{"formula": "GeIr₄Te₇", "sg": "R3, No. 146", "xc": "r²SCAN", "magnetic moment [Bohr magnetons per atom]": 0.00}
{"formula": "Ca₅AlSiSb", "sg": "Ima2, No. 46", "xc": "r²SCAN", "magnetic moment [Bohr magnetons per atom]": 0.00}
{"formula": "Cs2CuAl4Si2", "sg": "I4/mmm", "xc": "r²SCAN+rVV10", "magnetic moment [Bohr magnetons per atom]": 0.00}
{"formula": "NaMgZn₂InS₅", "sg": "P2₁/m, No. 11", "xc": "r²SCAN", "magnetic moment [Bohr magnetons per atom]": 0.00}
{"formula": "Mg₃₁BAsSe₃₁", "sg": "R3m, No. 160", "xc": "HSEsol", "magnetic moment [Bohr magnetons per atom]": 0.00}
{"formula": "LaNiSi2", "sg": "Cmcm", "xc": "r²SCAN", "magnetic moment [Bohr magnetons per atom]": 0.00}
{"formula": "W₉TeO₃₀", "sg": "P2₁, No. 4", "xc": "HSE", "magnetic moment [Bohr magnetons per atom]": 0.00}
{"formula": "CuHg₂AlTe₄", "sg": "I-4, No. 82", "xc": "r²SCAN+rVV10", "magnetic moment [Bohr magnetons per atom]": 0.00}
{"formula": "Hg₁₁Cd₉Te₄S₁₆", "sg": "P-4, No. 81", "xc": "r²SCAN+rVV10", "magnetic moment [Bohr magnetons per atom]": 0.00}
{"formula": "ZnAlSiN3", "sg": "I-42d", "xc": "r²SCAN+rVV10", "magnetic moment [Bohr magnetons per atom]": 0.00}
{"formula": "Na₆Li₁₆Au₇", "sg": "Fm-3m, No. 225", "xc": "r²SCAN", "magnetic moment [Bohr magnetons per atom]": 0.00}
{"formula": "LuZrN2", "sg": "P4/nmm", "xc": "r²SCAN", "magnetic moment [Bohr magnetons per atom]": 0.00}
{"formula": "Rb₂Nb₃₄Sb₉Te₄I₂", "sg": "Imm2, No. 44", "xc": "r²SCAN+rVV10", "magnetic moment [Bohr magnetons per atom]": 0.00}
{"formula": "CuZn₂Si₄BN₈", "sg": "Pmn2₁, No. 31", "xc": "HSE", "magnetic moment [Bohr magnetons per atom]": 0.00}
{"formula": "CdZn14Al", "sg": "P-6m2", "xc": "r²SCAN+rVV10", "magnetic moment [Bohr magnetons per atom]": 0.00}
{"formula": "Ba₆ScAl₄IrO₁₅", "sg": "Pc, No. 7", "xc": "r²SCAN", "magnetic moment [Bohr magnetons per atom]": 0.00}